[PBE0@PBE] beta-gallium(III) nitride, uniaxial [111] strain of +0.5%: theoretical band-gap energy = 3.62 eV; vs experimental value: unstrained GaN (zincblende, F-43m): band gap = 3.3 eV (extrapolated to 0 K)
[MACE-MPA-0 (machine-learned potential)] Pb2HfNbO6 (space group P4/mmm) (remark: without LO-TO splitting): highest-frequency Γ mode without LO–TO splitting = 647 cm⁻¹
[DFT (PBE)] Co2PtNiP2 (space group P-62m): density of states N(E) averaged over approximately EF ± 0.4 eV = 0.561 states/eV per atom
[HSE06@PBE] CdZn3Te4 (space group Cm), at 12 GPa: theoretical lowest direct band-gap energy E_dir = 1.859 eV
[WC] MgGeFe4O8 (space group F-43m), ferromagnetically ordered (remark: doubtful: it includes the strain energy of another functional's geometry): E_form = -1.54 eV atom⁻¹
[r2SCAN meta-GGA] CdAl2SnO6 (space group P-6m2): crystallographic density Dx = 5.164 g/cm^3, mean nearest-neighbour (NN) spacing = 1.985 angstrom, unit cell dimension a = 3.357 angstrom, cell parameter along the c axis = 12.56 angstrom, ⟨d⟩ from the Al site to its 6 NNs = 2.132 angstrom
[r2SCAN meta-GGA] PbSc2TiO6 (space group R32), at p = 9 GPa: V/N = 12.0 Å³/atom
[DFT (PBEsol)] HfSnSe2Te2, 2D sheet, in-plane εxx = εyy = +2.4% (remark: doubtful): density of states N(E) averaged over approximately EF ± 0.2 eV = 0.240 states/eV per atom
[r²SCAN+rVV10] chalcopyrite magnesium germanium phosphide: theoretical lowest direct band-gap energy E_dir = 1.635 eV; vs experimental value: MgGeP2 (sphalerite, F-43m): band gap = 2.0 eV
[DFT-LDA] AgP2SbSe6 (space group C2) (remark: doubtful: it includes the strain energy of another functional's geometry): E_form = -0.09 eV atom⁻¹
[DFT (PBEsol)] WZ aluminum arsenide: unit cell dimension a = 4.007 angstrom, cell parameter along the c axis = 6.587 angstrom, crystallographic density Dx = 3.695 g/cm^3, mean nearest-neighbour (NN) spacing = 2.457 angstrom; vs experimental value: AlAs (cubic, F-43m): density = 3.76 g/cm³ (300 K)
[r2SCAN meta-GGA] In3AlAs4 (space group R3m) (remark: doubtful: it includes the strain energy of another functional's geometry): E_form = -0.43 eV atom⁻¹